DFT results

| Crystal | Symmetry | Case | Theory | Result |
|---|---|---|---|---|
| Li1 P1 S3 | C2/m | -1% uniaxial strain along [010] | SevenNet-l3i5+D3(BJ) (machine-learned potential) | energy relative to the unstrained structure 0.199 meV/atom; uniaxial stress (+ tensile, − compressive) -0.324 GPa |
| Co1 Cu2 | I4/mmm | +2% biaxial strain in the (110) plane, other dimensions held | MACE-MPA-0 (machine-learned potential) | energy relative to the unstrained structure 8.283 meV/atom; average in-plane stress (tensile positive) 5.420 GPa |